At the r2SCAN with HSE06 band edges level, the AlAs(110)–WGe2 interface (remark: this method failed a lab check: a barrier's change between two contacts on one III–V crystal; this method failed a lab check: a barrier's change between two nitrides or other such compounds on Si or Ge) shows an n-type SBH of 0.96 eV and a p-type SBH of 1.03 eV. According to r2SCAN with HSE06 band edges, the BP(001)–PtGe2 interface (remark: this method failed a lab check: a barrier's change between two contacts on one III–V crystal; this method failed a lab check: a barrier's change between two nitrides or other such compounds on Si or Ge) has an n-type SBH of 1.27 eV and a p-type SBH of 0.67 eV.